First-principles data

1. oxygen vacancy near the a-SiO2/a-InGaZnO4 interface, interface 1, depth 0.3 Å into a-SiO2, CN(In) = 1, CN(Si) = 1, CN(Zn) = 1: r2SCAN (remark: one site in one model; one charge is only metastable; a nearby site is lower; a lower state of another sort isn't counted; not converged with the cell's size; the same calculation in HSE06 missed its lab check) Et − Ev (+2/+1), a-InGaZnO4 1.89 eV, Et − Ev (+2/0), a-InGaZnO4 1.68 eV